Calculated properties

* strontium magnesium platinum germanide (SrMgPtGe₂) (I4̄m2), (001)-plane biaxial strain: +2.25%, cell clamped out of plane: HSE06 (remark: without LO-TO splitting) highest optical phonon frequency at Γ 272 1/cm
* lanthanum scandium copper oxide (LaScCu₂O₄) (P3̄m1): SevenNet-l3i5+D3(BJ) (machine-learned potential) (remark: without LO-TO splitting) highest optical phonon frequency at Γ 747 1/cm